Relaxed structures from a DFT study of an O vacancy near the interface of amorphous Al2O3 on monolayer WSe2

They can include metastable forms and reference structures, such as a clean host or a free molecule. Learned potentials proposed many of the starting structures, and made any amorphous part.

A periodic cell (Al128H16O199Se64W32, charge +1, net moment 1 μB), relaxed in HSE06+D3(BJ):
439
Lattice="13.1978 11.4296 0 -13.1978 11.4296 0 0 0 19.3007" pbc="T T T"
Se 2.278 3.695 1.628
Se -5.947 6.547 1.625
Se 3.938 6.538 1.593
Se 7.254 6.546 1.617
Se 0.615 6.558 1.645
Se -7.607 9.423 1.597
Se -4.301 9.426 1.627
Se -1.022 9.434 1.638
Se 2.276 9.422 1.603
Se 5.59 9.426 1.595
Se 8.9 9.428 1.627
Se -9.261 12.279 1.617
Se -5.949 12.289 1.629
Se 3.937 12.284 1.621
Se 7.248 12.293 1.636
Se -7.604 15.123 1.63
Se 2.281 15.128 1.635
Se 5.593 15.126 1.64
Se 0.622 17.988 1.649
Se 3.94 17.969 1.602
Se 2.28 20.849 1.607
Se -1.018 20.864 1.64
Se 0.645 0.837 1.664
Se -1.033 3.739 1.709
Se -2.665 6.581 1.684
Se -2.657 12.293 1.664
Se 0.646 12.27 1.663
Se 10.54 12.295 1.669
Se -4.31 15.146 1.672
Se 8.882 15.148 1.681
Se -1.026 15.168 1.704
Se -2.657 18.011 1.684
W -9.259 8.453 3.241
W 3.936 8.451 3.233
W -2.673 2.762 3.334
W 0.646 2.757 3.311
W -4.318 5.621 3.321
W -1.021 5.63 3.336
W 2.296 5.603 3.268
W 5.588 5.608 3.268
W -5.968 8.464 3.258
W -2.663 8.485 3.307
W 0.638 8.477 3.274
W 7.23 8.462 3.253
W -10.893 11.317 3.279
W -7.61 11.326 3.266
W -4.319 11.324 3.292
W -1.006 11.325 3.307
W 2.304 11.317 3.278
W 5.587 11.326 3.268
W 8.879 11.324 3.296
W 12.192 11.325 3.31
W -9.265 14.18 3.281
W -5.962 14.182 3.301
W -2.67 14.191 3.329
W 0.647 14.188 3.313
W 3.932 14.181 3.289
W 7.234 14.183 3.311
W -4.315 17.048 3.313
W 2.297 17.034 3.277
W 5.588 17.039 3.279
W -1.016 17.058 3.337
W -2.66 19.915 3.307
W 0.64 19.906 3.279
Se 0.665 0.843 4.936
Se 2.301 3.713 4.948
Se -5.981 6.583 4.94
Se 0.666 6.573 4.928
Se 3.941 6.561 4.906
Se 7.216 6.578 4.93
Se -7.629 9.411 4.897
Se -4.343 9.411 4.924
Se -0.998 9.425 4.95
Se 2.316 9.397 4.903
Se 5.565 9.405 4.891
Se 8.854 9.406 4.921
Se -9.249 12.274 4.931
Se -5.974 12.27 4.941
Se 0.664 12.272 4.935
Se 3.947 12.271 4.934
Se 7.222 12.266 4.945
Se -7.621 15.14 4.937
Se 5.575 15.141 4.947
Se 0.665 18.003 4.936
Se 3.942 17.995 4.917
Se 2.317 20.83 4.908
Se -1.004 3.711 4.979
Se -2.672 6.593 4.975
Se -2.671 12.268 4.956
Se 10.526 12.268 4.961
Se -4.329 15.14 4.973
Se -1.005 15.139 4.979
Se 2.299 15.143 4.956
Se 8.869 15.141 4.981
Se -2.673 18.02 4.971
Se -0.998 20.854 4.952
H 1.362 7.472 7.016
H 1.379 18.914 7.038
H -11.476 11.137 7.119
H 1.695 11.145 7.103
H -3.674 6.223 7.448
H -3.655 17.662 7.436
H 7.44 8.543 7.711
O -0.86 12.038 7.693
O 12.345 12.032 7.685
H -5.756 8.495 7.773
O -6.238 9.332 7.832
O 6.957 9.377 7.797
O -3.495 10.28 7.776
O 9.71 10.286 7.759
O -11.714 10.54 7.832
O 1.468 10.547 7.82
O 1.4 2.23 7.911
O 1.391 13.677 7.927
O -3.759 5.418 7.957
O 1.303 7.611 7.971
Al -2.577 11.84 8.043
Al 10.63 11.846 8.039
O -3.747 16.865 7.956
O 1.314 19.039 7.995
O 6.858 6.108 8.134
O 4.205 7.495 8.074
O 4.213 18.909 8.119
O -6.348 6.096 8.171
O -4.101 12.57 8.23
O -1.19 6.028 8.343
O -6.586 11.866 8.315
O 9.102 12.566 8.253
O -6.127 14.812 8.32
O 7.058 14.8 8.335
O -1.179 17.455 8.348
O -1.057 20.415 8.345
Al -0.227 2.184 8.446
O -1.537 3.25 8.358
O -1.073 8.99 8.363
Al -5.168 10.882 8.383
Al 8.039 10.895 8.378
O 6.629 11.902 8.366
O -8.914 13.346 8.39
O 4.277 13.352 8.403
O -1.537 14.686 8.364
O 4.386 4.713 8.501
Al -7.89 8.909 8.503
Al 5.298 8.928 8.454
Al -0.234 13.617 8.465
O 4.373 16.136 8.542
O -8.977 10.281 8.616
O 4.219 10.304 8.589
Al -0.204 10.58 8.596
Al -0.19 22.004 8.592
Al -0.347 7.407 8.724
Al -7.825 14.708 8.684
Al 5.365 14.709 8.709
Al -0.341 18.833 8.735
Al -2.283 4.749 8.831
Al -5.27 4.934 8.831
Al -2.279 16.184 8.84
Al -5.264 16.383 8.814
Al 5.346 6.293 8.86
Al 5.347 17.713 8.916
Al 2.716 7.328 9.005
Al 10.576 9.462 9.041
Al -8.149 11.825 8.98
Al 5.046 11.835 8.99
Al 2.719 18.748 9.037
Al -2.637 9.466 9.073
Al -10.587 13.429 9.065
Al 2.603 13.443 9.074
Al 8.231 13.744 9.135
Al -4.939 13.767 9.114
Al 2.439 10.286 9.348
Al -10.751 10.271 9.371
O -3.887 15.133 9.549
O -3.905 3.685 9.554
O 11.361 11.035 9.643
O -1.851 11.047 9.652
O 2.304 5.848 9.833
O -7.305 7.979 9.844
O 5.893 8 9.784
O -3.433 8.209 9.896
O 2.278 17.272 9.86
O -3.39 19.64 9.893
O 0.72 10.099 10.029
O -10.49 11.9 10.014
O 2.7 11.908 10.009
O 0.72 21.514 10.034
O -4.821 10.47 10.116
O 8.403 10.464 10.105
O -0.044 1.733 10.216
Al 3.589 4.605 10.153
O 2.868 8.671 10.173
O -0.054 13.169 10.236
Al 3.563 16.04 10.181
O 2.865 20.083 10.211
O 2.461 3.188 10.399
O 2.465 14.608 10.435
O 0.111 7.425 10.465
O -7.92 14.786 10.505
O 5.3 14.757 10.535
O 0.083 18.847 10.489
O 4.904 5.891 10.616
O -5.468 13.152 10.643
O -5.62 4.989 10.681
O -2.57 5.498 10.656
O -8.099 12.022 10.722
O 5.085 12.021 10.737
O 7.726 13.136 10.688
O -5.606 16.446 10.659
O -2.552 16.928 10.67
O 4.883 17.292 10.661
Al 1.002 5.972 11.091
Al 8.563 8.941 11.106
Al -4.66 8.952 11.135
Al 11.966 12.137 11.135
Al -1.257 12.154 11.147
Al 0.989 17.402 11.13
Al -3.975 4.428 11.238
O 0.047 4.456 11.229
Al -3.97 15.866 11.238
Al -2.512 7.253 11.282
O 0.051 15.879 11.292
Al -2.479 18.677 11.293
Al -0.026 9.207 11.369
Al -4.642 11.703 11.447
Al 8.573 11.687 11.44
Al -0.021 20.636 11.388
Al 0.892 2.809 11.459
Al 5.739 7.643 11.453
Al -7.447 7.652 11.521
Al -7.063 13.211 11.53
Al 6.103 13.232 11.521
Al 0.89 14.212 11.51
Al -7.193 16.148 11.547
Al 5.997 16.141 11.588
O -1.744 8.857 11.705
Al -9.673 11.995 11.655
Al 3.497 12.027 11.651
O 10.25 12.336 11.656
O -2.966 12.356 11.67
O -1.736 20.28 11.753
O -4.123 7.434 11.983
Al 2.977 8.665 11.958
O -6.291 8.909 12.024
O 6.919 8.888 11.961
O -4.099 18.875 11.974
Al 2.981 20.06 12.001
O -2.761 3.47 12.155
Al -1.478 4.727 12.152
O -0.577 10.833 12.243
O -2.778 14.906 12.185
Al -1.487 16.145 12.197
O -0.564 22.26 12.244
O -9.581 10.313 12.388
O 3.583 10.347 12.373
O 2.009 6.179 12.456
O 1.307 8.854 12.528
O -4.12 10.077 12.497
O 9.074 10.075 12.501
O -6.137 11.844 12.548
O -11.306 12.376 12.548
O 1.859 12.436 12.535
O 2.023 17.633 12.478
O 1.305 20.283 12.55
O -0.62 1.842 12.631
O -6.768 6.33 12.637
O 6.408 6.339 12.601
O -1.533 6.475 12.64
O -8.821 7.763 12.637
O 4.367 7.785 12.577
O 7.07 11.725 12.57
O -6.612 14.695 12.617
O -0.645 13.282 12.652
O 6.584 14.654 12.655
O -1.539 17.895 12.676
O -8.884 13.285 12.775
O 4.31 13.287 12.798
O 1.789 3.423 13.015
O 4.496 4.736 12.985
O 4.524 16.159 13.037
O -4.475 5.073 13.127
Al -2.357 10.009 13.067
Al 10.838 9.998 13.088
O 1.794 14.88 13.067
O -4.494 16.537 13.125
Al -5.135 18.173 13.102
Al -5.107 6.716 13.154
Al -2.617 13.35 13.234
Al 10.603 13.355 13.183
Al 0.342 0.495 13.455
Al 7.374 9.714 13.503
Al 0.307 11.933 13.468
Al -5.82 9.631 13.607
Al 2.619 5.068 13.662
Al 4.949 6.437 13.722
Al 2.622 16.533 13.705
O -0.951 4.312 13.797
O -4.479 13.626 13.787
O 8.722 13.587 13.758
Al -5.285 15.177 13.847
Al 4.998 17.863 13.799
Al -10.454 13.351 13.867
Al 2.727 13.382 13.883
Al -8.011 14.608 13.878
Al 5.188 14.607 13.919
Al 7.934 15.15 13.855
O -0.993 15.732 13.861
O -2.377 11.517 14.05
Al -9.234 10.343 14.114
Al 3.941 10.38 14.09
O 10.818 11.507 14.06
Al -5.69 12.412 14.129
Al 7.494 12.4 14.107
Al 0.482 3.511 14.322
Al -1.365 7.08 14.263
O -5.307 8.005 14.344
O 7.837 8.052 14.294
Al 1.199 8.973 14.265
Al -1.417 18.517 14.296
Al 1.178 20.399 14.286
O -2.193 8.698 14.365
Al 0.474 14.977 14.374
O -2.268 20.125 14.4
O 5.602 9.979 14.528
O -7.603 9.925 14.602
O 0.517 10.547 14.686
O 0.497 21.979 14.696
O 0.986 1.854 14.839
O 3.543 6.177 14.775
O -10.318 9.083 14.829
O 2.906 9.096 14.807
O -5.262 10.859 14.786
O -9.835 11.856 14.844
O 3.332 11.876 14.838
O 0.945 13.291 14.849
O -6.669 15.709 14.832
O 3.572 17.597 14.826
O -2.17 2.358 14.9
O 0.243 7.643 14.915
O 7.915 10.844 14.852
O -7.056 13.215 14.909
O -9.533 14.597 14.909
O 6.567 15.658 14.864
O 0.19 19.085 14.929
O 1.43 4.854 15.002
O 6.157 13.149 14.967
O -2.219 13.757 14.993
O 3.68 14.582 14.963
O 1.416 16.325 15.031
Al -1.951 4.09 15.288
Al -1.991 15.5 15.349
O -7.333 6.888 15.447
O 5.809 6.929 15.379
O -2.053 5.969 15.463
O -2.143 17.43 15.501
Al -2.539 12.077 15.735
Al 10.78 12.173 15.7
O -3.711 4.203 15.944
Al 7.476 7.518 15.948
O -3.77 15.621 15.954
Al -5.607 7.615 16.081
Al -2.598 8.941 16.107
Al -2.671 20.39 16.135
O -0.403 3.61 16.218
Al 4.369 6.398 16.284
Al 5.819 10.136 16.28
O -0.382 15.042 16.252
Al 4.408 17.832 16.335
Al -7.404 10.122 16.375
O -4.213 12.62 16.427
O 9.105 12.771 16.392
O -3.763 7.707 16.505
O -3.244 10.468 16.526
Al 0.227 10.57 16.51
Al -4.936 10.899 16.532
Al 8.413 11.193 16.493
O -0.923 11.944 16.526
O 12.334 12.017 16.541
Al -6.606 16.066 16.534
Al 6.642 16.12 16.545
O -3.947 19.212 16.52
Al 0.24 22.036 16.519
Al -10.164 8.939 16.642
Al 3.074 8.961 16.618
O 9.976 10.53 16.581
Al -9.938 11.912 16.61
Al 3.239 11.943 16.604
Al 0.301 13.28 16.649
Al 0.43 1.918 16.687
Al 3.603 3.423 16.659
Al 0.886 4.788 16.659
Al -3.491 5.949 16.665
Al 0.237 7.799 16.735
Al 6.133 13.148 16.734
Al -7.098 13.165 16.677
Al 3.656 14.883 16.716
Al 0.916 16.242 16.709
Al -3.589 17.388 16.669
O -5.997 9.194 16.808
O -5.483 17.379 16.817
Al 0.173 19.241 16.752
O 4.807 4.763 16.943
O -5.392 5.956 16.861
O -1.001 9.058 16.866
O -9.101 10.35 16.939
O 4.139 10.389 16.888
O -1.069 20.489 16.885
O 1.389 9.173 16.964
Al -4.211 14.247 17.015
O 4.873 16.198 16.986
O 1.341 20.599 16.971
O 6.731 11.468 17.104
O -6.584 11.557 17.064
O -11.627 11.912 17.068
O 1.543 11.929 17.057
O -8.847 13.277 17.131
Al 9.025 14.353 17.078
O 1.964 3.473 17.243
O 4.385 13.26 17.164
O -6.041 14.509 17.239
O 3.775 7.594 17.304
O 7.191 14.511 17.264
O 2.063 15.054 17.339
O 3.745 19.01 17.334
O 0.473 6.261 17.425
O 0.403 17.705 17.441
O -2.678 5.528 18.162
H -1.779 5.855 18.246
O -2.96 14.311 18.234
O -2.807 16.987 18.179
O -2.936 2.92 18.297
H -1.906 17.303 18.273
O -0.324 2.208 18.413
H -1.308 2.396 18.38
O -0.384 13.589 18.396
H -1.369 13.801 18.364
H -2.809 15.263 18.422
H -2.735 3.871 18.462
H 0.07 2.86 19.002
H 0.03 14.255 18.956

A periodic cell (Al128H16O199Se64W32), relaxed in HSE06+D3(BJ):
439
Lattice="13.1978 11.4296 0 -13.1978 11.4296 0 0 0 19.3007" pbc="T T T"
Se 2.163 3.574 1.638
Se -6.068 6.425 1.636
Se 0.498 6.431 1.645
Se 3.819 6.417 1.609
Se 7.13 6.426 1.629
Se -7.725 9.297 1.615
Se -4.421 9.304 1.636
Se -1.137 9.305 1.643
Se 2.162 9.291 1.621
Se 5.472 9.3 1.614
Se 8.778 9.305 1.637
Se -9.376 12.153 1.63
Se -6.068 12.162 1.643
Se 3.822 12.155 1.634
Se 7.129 12.165 1.65
Se -7.722 15 1.642
Se 2.165 15.004 1.641
Se 3.821 17.846 1.614
Se 0.503 17.86 1.647
Se -1.135 20.735 1.645
Se 2.163 20.719 1.623
Se 0.528 0.712 1.664
Se -1.15 3.613 1.714
Se -2.786 6.455 1.687
Se 0.529 12.144 1.663
Se -2.775 12.169 1.668
Se 10.422 12.171 1.673
Se -4.43 15.019 1.672
Se -1.146 15.043 1.707
Se 5.477 15.001 1.65
Se 8.764 15.02 1.684
Se -2.78 17.886 1.685
W -2.789 2.639 3.338
W 0.528 2.632 3.314
W -4.436 5.494 3.326
W -1.134 5.507 3.337
W 2.171 5.482 3.281
W 5.468 5.484 3.281
W -9.375 8.324 3.258
W -6.083 8.34 3.273
W 0.515 8.339 3.284
W 3.822 8.323 3.255
W 7.115 8.339 3.271
W -2.781 8.361 3.31
W -11.013 11.192 3.288
W -7.727 11.2 3.282
W -4.433 11.2 3.304
W -1.12 11.201 3.309
W 2.184 11.193 3.288
W 5.47 11.2 3.286
W 8.764 11.2 3.308
W 12.078 11.2 3.312
W -9.382 14.055 3.292
W -6.078 14.059 3.311
W -2.788 14.069 3.331
W 0.529 14.063 3.314
W 3.815 14.056 3.298
W 7.118 14.059 3.321
W -4.435 16.922 3.318
W -1.132 16.935 3.336
W 2.172 16.912 3.285
W 5.468 16.914 3.289
W -2.78 19.79 3.31
W 0.517 19.768 3.286
Se 0.548 0.72 4.938
Se 3.819 6.432 4.925
Se 7.101 6.45 4.942
Se -6.097 6.454 4.948
Se -7.744 9.284 4.916
Se -4.452 9.287 4.937
Se 2.19 9.267 4.913
Se 5.452 9.28 4.914
Se 8.745 9.283 4.936
Se 3.827 12.148 4.947
Se -9.369 12.15 4.944
Se 0.546 12.151 4.937
Se -7.737 15.015 4.948
Se 3.819 17.864 4.931
Se 2.191 20.698 4.915
Se -1.12 3.588 4.981
Se 2.18 3.591 4.955
Se 0.537 6.44 4.951
Se -2.787 6.468 4.972
Se -1.118 9.299 4.953
Se -6.087 12.148 4.951
Se 7.11 12.144 4.957
Se 10.42 12.147 4.964
Se -2.779 12.15 4.959
Se -4.442 15.018 4.98
Se -1.122 15.017 4.979
Se 2.178 15.02 4.959
Se 5.458 15.016 4.957
Se 8.755 15.019 4.988
Se -2.788 17.895 4.969
Se 0.536 17.869 4.953
Se -1.118 20.727 4.955
H 1.465 8.169 7.122
H 1.718 11.225 7.141
H 1.457 19.565 7.142
H -11.47 11.198 7.152
H -3.641 6.273 7.442
H -3.637 17.685 7.442
H 7.456 8.544 7.746
O -0.844 12.081 7.695
O 12.352 12.057 7.685
H -5.733 8.525 7.771
O -6.213 9.365 7.822
O 6.977 9.384 7.807
O -3.472 10.31 7.77
O 9.722 10.284 7.769
O -11.7 10.551 7.826
O 1.495 10.581 7.82
O 1.424 2.209 7.898
O 1.418 13.678 7.925
O -3.724 5.467 7.951
O 1.355 7.713 7.966
Al 10.641 11.838 8.028
Al -2.558 11.87 8.041
O -3.726 16.891 7.967
O 1.353 19.108 7.985
O 4.242 7.529 8.086
O 4.245 18.947 8.105
O -6.312 6.142 8.164
O 6.886 6.148 8.153
O -4.079 12.603 8.23
O 9.128 12.587 8.221
O -1.477 3.318 8.347
O -1.156 6.089 8.329
O -1.036 9.042 8.345
O -6.567 11.887 8.31
O 6.643 11.911 8.334
O -6.099 14.842 8.324
O 7.096 14.839 8.314
Al -0.206 2.209 8.437
Al -5.145 10.912 8.384
Al 8.052 10.908 8.383
O -8.889 13.374 8.388
O 4.306 13.388 8.392
O -1.502 14.733 8.377
O -1.158 17.495 8.36
O -1.035 20.443 8.351
O 4.415 4.738 8.501
Al -7.865 8.947 8.495
Al 5.326 8.958 8.481
Al -0.208 13.654 8.471
O 4.412 16.174 8.525
O -8.96 10.312 8.605
O 4.242 10.334 8.592
Al -0.181 10.634 8.613
Al -0.178 22.038 8.611
Al -0.302 7.463 8.702
Al -7.797 14.734 8.696
Al 5.402 14.743 8.7
Al -0.302 18.866 8.73
Al -2.241 4.804 8.825
Al -5.234 4.976 8.821
Al -5.242 16.415 8.83
Al 5.373 6.321 8.882
Al -2.256 16.224 8.859
Al 5.38 17.751 8.905
Al 2.751 7.381 9.01
Al -8.128 11.854 8.979
Al 5.071 11.87 8.981
Al 2.752 18.786 9.026
Al -2.605 9.498 9.063
Al 10.592 9.472 9.061
Al -10.562 13.455 9.061
Al 2.636 13.475 9.076
Al -4.907 13.804 9.123
Al 8.287 13.79 9.102
Al -10.728 10.298 9.38
Al 2.469 10.325 9.364
O -3.858 3.729 9.531
O 11.379 11.053 9.641
O -3.859 15.165 9.565
O -1.823 11.079 9.65
O 2.302 5.889 9.787
O -7.278 8.019 9.836
O 5.916 8.03 9.817
O 2.303 17.305 9.827
O -3.392 8.242 9.89
O -3.388 19.664 9.918
O 0.75 10.137 10.035
O -10.462 11.929 10.013
O 2.735 11.945 10.016
O 0.748 21.543 10.038
Al 3.59 4.649 10.139
O -4.787 10.499 10.112
O 8.41 10.493 10.107
O -0.023 1.753 10.202
O 2.91 8.717 10.189
O -0.023 13.195 10.236
Al 3.598 16.076 10.166
O 2.905 20.113 10.211
O 2.472 3.226 10.379
O 2.492 14.65 10.422
O 0.136 7.463 10.451
O -7.885 14.797 10.509
O 5.331 14.799 10.518
O 0.133 18.877 10.482
O -2.535 5.537 10.646
O 4.906 5.904 10.621
O -5.441 13.171 10.641
O 7.777 13.181 10.641
O 4.913 17.331 10.647
O -5.583 5.025 10.664
O -8.07 12.041 10.72
O 5.119 12.07 10.723
O -5.591 16.468 10.662
O -2.537 16.964 10.68
Al 1.017 6 11.067
Al -4.62 8.985 11.134
Al 8.576 8.985 11.146
Al 11.991 12.168 11.136
Al 1.026 17.428 11.118
Al -3.941 4.46 11.225
O 0.064 4.483 11.213
Al -1.225 12.188 11.156
Al -2.471 7.287 11.277
Al -3.954 15.902 11.26
O 0.081 15.91 11.285
Al -2.479 18.708 11.315
Al 0.012 9.237 11.375
Al -4.611 11.731 11.449
Al 8.599 11.725 11.437
Al 0.009 20.657 11.39
Al 0.902 2.835 11.454
Al -7.413 7.687 11.514
Al 5.779 7.69 11.492
Al -7.039 13.24 11.528
Al 6.174 13.255 11.51
Al 0.925 14.242 11.514
O 10.281 12.381 11.645
Al -7.179 16.171 11.56
Al 6.029 16.175 11.575
O -1.707 8.889 11.707
Al -9.642 12.014 11.658
Al 3.547 12.064 11.662
O -2.934 12.386 11.67
O -1.705 20.305 11.746
O -4.082 7.469 11.978
Al 3.03 8.724 11.976
O -6.253 8.94 12.017
O 6.938 8.943 12.008
O -4.09 18.91 12.015
Al 3.013 20.076 12.002
O -2.727 3.501 12.138
Al -1.45 4.758 12.148
O -0.543 10.864 12.245
O -2.744 14.935 12.184
Al -1.456 16.177 12.195
O -0.531 22.289 12.233
O 2.04 6.171 12.42
O -9.548 10.332 12.383
O 3.644 10.391 12.396
O 1.35 8.883 12.528
O -4.082 10.111 12.493
O 9.115 10.126 12.489
O -6.107 11.86 12.547
O 7.084 11.852 12.524
O 1.893 12.467 12.532
O 2.076 17.656 12.456
O -0.571 1.881 12.616
O -6.729 6.364 12.623
O 6.439 6.369 12.602
O -1.492 6.507 12.634
O -8.781 7.792 12.635
O 4.392 7.808 12.591
O -11.271 12.386 12.55
O -0.611 13.31 12.65
O -6.574 14.712 12.619
O 6.622 14.705 12.633
O 1.337 20.304 12.55
O -1.508 17.927 12.676
O -8.852 13.304 12.77
O 4.332 13.33 12.795
O 1.814 3.437 13.003
O 4.536 4.751 12.986
O 4.559 16.193 13.021
O -4.434 5.111 13.111
Al -5.07 6.751 13.146
Al -2.321 10.043 13.07
Al 10.863 10.031 13.085
O 1.825 14.911 13.062
O -4.466 16.555 13.113
Al -2.586 13.382 13.237
Al 10.622 13.387 13.183
Al -5.112 18.195 13.163
Al 0.368 0.518 13.453
Al 0.348 11.965 13.468
Al 2.639 5.084 13.648
Al -5.79 9.668 13.601
Al 7.363 9.68 13.605
Al 4.979 6.449 13.74
O 8.761 13.638 13.746
Al 2.667 16.555 13.695
O -0.93 4.335 13.791
O -4.443 13.644 13.78
Al 7.964 15.193 13.841
Al 5.04 17.89 13.794
Al -10.423 13.372 13.861
Al 2.767 13.407 13.888
Al -7.972 14.63 13.882
Al 5.226 14.636 13.905
Al -5.24 15.201 13.865
O -0.957 15.757 13.853
O 10.883 11.551 14.041
Al -9.2 10.368 14.108
Al 4.029 10.411 14.123
O -2.342 11.551 14.054
Al -5.662 12.438 14.124
Al 7.528 12.444 14.084
Al 0.501 3.524 14.307
Al -1.332 7.114 14.259
O -5.272 8.039 14.336
Al 1.249 9.007 14.269
Al -1.385 18.549 14.296
Al 1.214 20.427 14.287
O 7.863 8.057 14.352
O -2.163 8.73 14.365
Al 0.509 15.011 14.374
O -2.219 20.162 14.397
O -7.565 9.961 14.593
O 5.676 10.002 14.558
O 0.554 10.579 14.682
O 0.534 22.005 14.693
O 1.012 1.875 14.832
O 3.535 6.198 14.754
O -10.278 9.105 14.822
O 2.953 9.127 14.802
O -5.226 10.889 14.785
O 8.007 10.909 14.781
O -9.803 11.878 14.841
O 3.379 11.906 14.842
O 0.985 13.323 14.844
O -6.633 15.717 14.828
O 6.601 15.723 14.843
O 3.612 17.624 14.818
O -2.142 2.383 14.899
O 0.277 7.677 14.905
O -7.03 13.232 14.906
O 6.193 13.218 14.931
O -9.506 14.614 14.903
O 0.227 19.111 14.929
O 1.443 4.869 14.984
O -2.186 13.794 14.994
O 3.712 14.626 14.952
O 1.452 16.364 15.02
Al -1.927 4.115 15.286
Al -1.963 15.542 15.343
O -2.029 5.997 15.447
O -7.302 6.939 15.439
O 5.819 6.868 15.365
O -2.109 17.449 15.486
Al -2.5 12.119 15.74
Al 10.795 12.186 15.698
O -3.684 4.229 15.943
O -3.766 15.66 15.912
Al -5.579 7.65 16.075
Al 7.443 7.71 16.093
Al -2.566 8.975 16.108
Al -2.622 20.426 16.139
O -0.38 3.633 16.216
O -0.34 15.074 16.243
Al 4.367 6.408 16.266
Al 4.447 17.858 16.328
Al 5.945 9.959 16.398
Al -7.364 10.166 16.366
O -4.182 12.661 16.424
O 9.121 12.775 16.381
O -3.732 7.739 16.502
O -3.208 10.506 16.531
Al 0.272 10.604 16.505
O 10.022 10.571 16.547
Al -4.899 10.944 16.53
Al 8.417 11.171 16.465
O -0.878 11.981 16.526
O 12.364 12.047 16.534
Al 6.682 16.136 16.537
Al -6.581 16.16 16.511
Al 0.269 22.062 16.516
Al 0.91 4.813 16.643
Al -10.12 8.963 16.635
Al 3.113 8.979 16.617
Al -9.905 11.939 16.606
Al 3.306 11.935 16.611
Al 0.358 13.311 16.642
O -3.853 19.248 16.551
Al 0.456 1.942 16.676
Al 3.631 3.448 16.652
Al -3.462 5.977 16.656
Al 0.271 7.83 16.726
Al 6.167 13.147 16.701
Al -7.063 13.216 16.675
Al 3.697 14.903 16.707
Al 0.956 16.277 16.699
Al -3.581 17.449 16.651
Al 0.217 19.275 16.75
O -5.963 9.232 16.804
O -5.456 17.459 16.837
O 4.822 4.781 16.938
O -5.364 5.988 16.855
O -0.968 9.088 16.863
O 1.421 9.203 16.949
O -9.061 10.377 16.933
O 4.187 10.38 16.896
O -1.012 20.538 16.883
O 1.594 11.955 17.05
Al -4.192 14.298 16.998
O 4.912 16.226 16.978
O 1.39 20.629 16.966
O 6.754 11.502 17.073
O -6.549 11.602 17.062
O -11.594 11.941 17.065
O -8.817 13.303 17.13
Al 9.049 14.357 17.059
O 1.99 3.503 17.234
O 4.421 13.285 17.152
O 7.217 14.53 17.241
O -6.017 14.572 17.225
O 3.726 7.568 17.299
O 2.103 15.09 17.33
O 3.779 19.03 17.332
O 0.481 6.284 17.41
O 0.443 17.738 17.438
O -2.623 5.56 18.142
O -2.758 16.992 18.137
H -1.714 5.868 18.191
O -2.929 14.354 18.208
H -1.858 17.317 18.213
O -2.92 2.944 18.291
O -0.28 2.231 18.413
H -1.262 2.424 18.384
H -2.714 3.895 18.444
O -0.323 13.628 18.393
H -1.305 13.847 18.359
H -2.771 15.31 18.384
H 0.104 14.29 18.945
H 0.128 2.883 18.992
